{"compound": "LiAl (lithium aluminide)", "space_group": "Fd-3m", "system": "native Li interstitial (Li_i), interstitial void site, not a split interstitial, lowest-energy configuration found", "method": "DFT-r2SCAN", "ΔV_rel, 108-site supercell [Å³]": 17.2, "net atomic charge of interstitial Li from Bader analysis [e]": 0.79}
{"compound": "Mo(HN(CH3)2)(NH2) adsorbed on Mo/N-terminated β-Mo2N(001)", "method": "rev-vdW-DF2", "remark": "this method missed its lab check", "formation energy w.r.t. Mo(s) + CH4(g) + NH3(g) + H2(g) [eV]": 0.83}
{"compound": "wurtzite ZnO with Be on 8.33% of the cation sites", "system": "stress-free, one quasi-random Zn44Be4O48 cell, single domain", "method": "DFT (LDA)", "remark": "not checked against measurements", "elastic constant C11 [GPa]": 230, "elastic constant C12 [GPa]": 138, "elastic constant C13 [GPa]": 123, "elastic constant C33 [GPa]": 250, "elastic constant C44 [GPa]": 42}
{"compound": "isolated Ca⁰–Te⁰ atom pair", "system": "most stable electronic state found within the spin-unrestricted approach", "method": "scalar-relativistic CCSD(T)", "remark": "unlike r2SCAN's", "excess of α over β electrons at an interatomic distance of 0.35 Å": 0.00, "excess of α over β electrons at an interatomic distance of 1.3 Å": 0.00, "excess of α over β electrons at an interatomic distance of 1.4 Å": 0.00}
{"compound": "amorphous Ga-Zn oxide (Ga:Zn = 5:1)", "system": "O atom (bonded to 2 Ga and 1 Zn; 2.77 Å from the defect) at an O vacancy (charge +2; the missing O was bonded to 3 Ga; nearest metals Ga at 2.3 Å, Ga at 2.3 Å, Ga at 2.6 Å, Ga at 2.8 Å and Ga at 3.5 Å)", "method": "HSE06 on r2SCAN geometries", "remark": "such values missed their lab check; a learned potential made the glass", "oxygen-17 quadrupolar coupling C_Q [MHz]": 5.46}
{"compound": "Ru_3/ML-WSe2 (ML = monolayer)", "system": "non-reacted adsorption configuration", "method": "DFT-PBEsol", "remark": "the same calculation in r2SCAN+rVV10 missed its lab check; the flat form isn't level", "energy of the heaped or upright form less the flat-lying form [eV]": -0.60}
{"compound": "vacuum-separated Hf0.5Zr0.5O2 (011) slab containing 3 cation layers and constructed from the monoclinic structure (space group P21/c)", "system": "alternating Hf and Zr planes, bare surfaces", "method": "HSE06 on r2SCAN+rVV10 geometries", "remark": "this method missed its lab check; the k-mesh can miss a band edge", "IP (bulk VBM, higher-vacuum-level side) [eV]": 7.91, "bulk-referenced ionization potential on the side with the lower vacuum level [eV]": 7.11}
{"compound": "clean (0001) surface of ruthenium", "system": "reaction RuO4 → RuO3* + O* at a full inhibitor layer of isopropanol (bound by iPrOH → C3H7O* + ½ H2; 3.8 per nm²), less one molecule per cell,, lateral cell area: 1.57 nm²", "method": "r2SCAN+rVV10", "remark": "an unconfirmed saddle", "smaller reactive Ru-O separation at the transition state [Å]": 2.01, "max of the two reacting Ru-O distances at the TS [Å]": 2.39}
{"compound": "(111) surface of silicon with one H atop every top-layer Si atom", "system": "etch step Cl2(g) → Cl (on a further Si) + Cl (on its neighbour Si), with the surface's Si-Si and Si-Si and Si-H parted (the first reaction of Cl2 near the Si-Si back bond of (*Si)3SiH), lateral cell area of 1.15 nm²", "method": "r2SCAN+rVV10", "remark": "not checked against measurements", "adsorption energy of the reactant in the initial state, negative when bound [eV]": -0.23, "product energy with respect to the separated reactants [eV]": -1.04}
{"compound": "Si(CH3)3(OC(CH3)(CHC(CH3)(O))) on Mo(110)", "method": "detailed balance with unit sticking on optB88-vdW//rev-vdW-DF2", "remark": "the same calculation in rev-vdW-DF2 missed its lab check on binding energies", "log10(k_des/s⁻¹) at 200 °C": -15.1, "log10(k_des/s⁻¹) at 300 °C": -8.8, "log10(k_des/s⁻¹) at 400 °C": -4.4}
{"compound": "clean (110) surface of tungsten", "system": "reaction Ru(tmm)(CO)3 → Ru(tmm)(CO)2* + CO* (Ru(tmm)(CO)3 = tricarbonyl(trimethylenemethane)ruthenium) at a full inhibitor layer of butanethiol (bound by BuSH → C4H9* + S* + ½ H2; 2.7 per nm²), less one molecule per cell,, lateral cell area: 1.48 nm²", "method": "r2SCAN+rVV10", "remark": "not checked against measurements; the inhibitors move aside, over an unknown barrier", "adsorbed-product state energy with respect to the isolated reactants [eV]": -3.66}
{"compound": "Si(100)-(2×1):H with one H per dimer atom versus amorphous SiO2 with 4.1 OH nm⁻²", "system": "initial uptake of Si2Cl6 after the inhibitor (dimethylamino)trimethylsilane (100 Pa; a full layer wherever it stays), precursor partial pressure 10 Pa", "method": "transition-state theory on r2SCAN+rVV10 (no better than guessing on published processes)", "remark": "this method missed its lab check on sticking probabilities; first steps on ideal surfaces, not a film's selectivity; one patch of a glass that a learned potential made; the limits are for a further step that takes 1 s or no time; the slab has a lower form; this approach missed its lab check on selectivity", "lower bound on log10 of the ratio of the uptake rate on H-terminated Si to that on SiO2 at 250 °C": 3.6, "upper limit of the log10 uptake rate ratio, H-terminated Si vs. SiO2, at 250 °C": 6.7}
{"compound": "SiH3N(C(CH3)(NCH3))(CH3) adsorbed on Si-terminated MnP-type RhSi(011) (axes b < a < c)", "method": "detailed balance with unit sticking on r2SCAN+rVV10//rev-vdW-DF2", "remark": "the same calculation in rev-vdW-DF2 missed its lab check on binding energies; some starts fell apart, so it may be short-lived", "log10(k_des/s⁻¹) at 200 °C": -0.2, "log10(k_des/s⁻¹) at 300 °C": 3.1, "log10(k_des/s⁻¹) at 400 °C": 5.4}
{"compound": "amorphous SiO2 with 4.1 OH per 100 Å² of surface", "system": "full inhibitor layer of imidazole (bound by imidazole → imidazole*), supercell area 1.45 nm², surface density 4.8 molecules per nm²", "method": "transition-state theory on rev-vdW-DF2//r2SCAN+rVV10", "remark": "r2SCAN+rVV10 missed its lab check on layers' densities and losses; one patch of a glass that a learned potential made; the slab has a lower form; this layer may not form", "decadic logarithm of the molecular desorption rate constant in s⁻¹ at 150 °C": 9.2, "decadic logarithm of the molecular desorption rate constant in s⁻¹ at 250 °C": 10.7, "decadic logarithm of the molecular desorption rate constant in s⁻¹ at 350 °C": 11.7, "decadic logarithm of the molecular desorption rate constant in s⁻¹ at 450 °C": 12.4}
{"compound": "ferroelectric orthorhombic (Pca2_1) Hf0.5Zr0.5O2(001) sandwiched between short-circuited Si-terminated CoSi2(001) electrodes", "system": "t = 6 cation layers, ordered alloy, fluorite CoSi2 strain-matched to the film, abrupt monodomain model, P = 0 for cubic fluorite", "method": "TASK on r2SCAN+rVV10 geometries", "remark": "the same calculation in r2SCAN+rVV10 missed its lab check; the electrode is strained by up to 5.1%; the film is so thin that its interfaces distort its middle; includes any change in the interface's bonding", "electron barrier change ΔΦ_n upon polarization switching (away from the electrode minus toward it) [eV]": 0.05}
{"compound": "TiN(111) fully covered by F atoms sitting where the next N layer would be", "system": "HfCl4 adsorbed, lateral cell area: 0.93 nm²", "method": "optB88-vdW//r2SCAN+rVV10", "remark": "not checked against measurements", "adsorption energy of the intact molecule, negative when bound [eV]": -0.52}
{"compound": "an antiparallel bilayer of HfSe2 in AbC AcB stacking", "system": "sites lettered from the bottom, anions in capitals, doped by two symmetric gates, carriers at 300 K, atoms held fixed", "method": "DFT (LDA)", "remark": "not checked against measurements; rough if the carriers fill a light pocket", "Fermi-level offset E_F − E_v at a p-type sheet carrier concentration of 3×10¹³ cm⁻² [meV]": -148, "Fermi-level offset E_F − E_v at a p-type sheet carrier concentration of 1×10¹³ cm⁻² [meV]": -56, "Fermi-level offset E_F − E_v at a p-type sheet carrier concentration of 0.3×10¹³ cm⁻² [meV]": 8, "E_F relative to the CBM (n_s = 0.3×10¹³ cm⁻²) [meV]": -54, "E_F relative to the CBM (n_s = 1×10¹³ cm⁻²) [meV]": -21, "E_F relative to the CBM (n_s = 3×10¹³ cm⁻²) [meV]": 14}
{"compound": "beta-trisilicon tetranitride", "space_group": "P6_3/m", "system": "Re substitutional on Si (Re_Si), N↑ − N↓ equivalent to 1 μB at q = 0 and 0 μB at q = -1", "method": "HISS", "remark": "such values missed their lab check", "ΔE_rel at q = 0, initial geometry q = -1 [eV]": 0.71, "Huang–Rhys factor in charge state 0, starting from the geometry of charge state -1": 15, "effective phonon energy at charge 0, 0/-1 configuration coordinate [meV]": 38, "ΔE_rel at q = -1, initial geometry q = 0 [eV]": 0.71, "Huang–Rhys factor in charge state -1, starting from the geometry of charge state 0": 15, "effective phonon energy at charge -1, 0/-1 configuration coordinate [meV]": 39}
{"compound": "orthorhombic dinickel silicide", "system": "r²SCAN geometry, b < a < c setting", "method": "DFT-HSE06", "mean Fermi velocity v_F [×10⁵ m/s]": 6.52}
{"compound": "reaction of H2SO4 with Si(OH)2F–OSiH3 (model compound for SiO2) that cleaves the Si–O linkage in aqueous solution", "system": "extra explicit H2O: 3, etchant: 1 mol/L, preassociated, mechanism: associative", "method": "LC-ωPBE-D3(BJ)/SMD//B3LYP-D4", "remark": "this method missed its lab check", "Δ‡G at 25 °C (greatest increase from the reactants or any preceding local minimum) [kJ/mol]": 71.7, "log₁₀(k_TST/s⁻¹) per bond (25 °C, [preassociated etchant] = 1 M)": 0.2}
{"compound": "Ta(NH)Cl2* → TaCl2* + NH* on TaN(10-11) (ε phase, N-term.)", "method": "harmonic transition-state theory on r2SCAN+rVV10//rev-vdW-DF2", "remark": "the same calculation in rev-vdW-DF2 missed its lab check on barriers; the saddle has no imaginary mode on a rigid slab; the barrier may be far too high, as the path may not begin at the reactant's lowest pose", "base-10 logarithm of the forward reaction rate constant in s⁻¹ at 200 °C": 1.6, "base-10 logarithm of the forward reaction rate constant in s⁻¹ at 300 °C": 3.5, "base-10 logarithm of the forward reaction rate constant in s⁻¹ at 400 °C": 4.9, "base-10 logarithm of the per-site reverse rate constant in s⁻¹ at 300 °C and unit coverages": 7.6}
{"compound": "Si0.5Ge0.5(100)-(2×1), with one H on each dimer atom", "system": "etch step (*Ge)2(*GeH)SiH + H(g) → (*Ge)(*GeH)SiH2 + *Ge• (H• breaking the Si-Ge back bond, from the Si side), at a site with one Si that starts bonded to H at 1.49, Ge at 2.38, Ge at 2.39 and Ge at 2.45 Å, whose 2.39 Å bond breaks, 1.22 nm² cell", "method": "r2SCAN+rVV10", "remark": "its k-points omit Γ, so the gap may be too wide; one random arrangement of the alloy", "pre-reaction highest occupied energy level of the slab with respect to vacuum [eV]": -5.06, "E_LUMO (slab, before reaction, vs. vacuum) [eV]": -3.38}
{"compound": "non-crystalline Si2N2O", "system": "one Kr atom", "method": "transition-state theory on rev-vdW-DF2 on r2SCAN+rVV10 geometries", "remark": "not checked against measurements; a learned potential made the glass; uncertain by an order of magnitude or more; a real film may be far more permeable", "log10 P (P in mol m⁻¹ s⁻¹ Pa⁻¹, dilute gas, 25 °C, median of 5 cells)": -121.8, "log10 P (P in mol m⁻¹ s⁻¹ Pa⁻¹, dilute gas, 200 °C, median of 5 cells)": -82.2, "log10 P (P in mol m⁻¹ s⁻¹ Pa⁻¹, dilute gas, 400 °C, median of 5 cells)": -62.2, "log10 P (P in mol m⁻¹ s⁻¹ Pa⁻¹, dilute gas, 900 °C, median of 5 cells)": -42.0}
{"compound": "gas-phase reaction InHI2 → InHI + I", "method": "CCSD(T)//PBE0-D3(BJ)", "remark": "not checked against measurements", "bond dissociation energy at 298 K (as an enthalpy) [kJ/mol]": 272.4}